DFT results

| formula | symmetry | theory | result |
|---|---|---|---|
| AgNi2La2 | Cmmm, orthorhombic | r²SCAN | cell volume per atom 21.9 A^3/atom |
| Ta5ZrC6 | C2/m, monoclinic | r²SCAN | minimum over directions of the r2SCAN phonon-limited resistivity ρ at 300 K 21.08 μΩ-cm |
| ZnLa3Si2 | Pnma, orthorhombic | r2SCAN+rVV10 | magnetization M 0.16 μB/atom |
| IrAg2O4 | C2/m, monoclinic | r²SCAN | cell volume per atom 12.7 A^3/atom |